First-principles data

When the 197Au Mössbauer spectrum of BaAu₆Si (space group R-3m, #166) is calculated with r2SCAN, the nuclear quadrupole splitting of Au is -1.74 mm/s, the principal EFG component Vzz at the Au site is -15.7 ×10²¹ V/m² and the η of the EFG at Au is 0.54.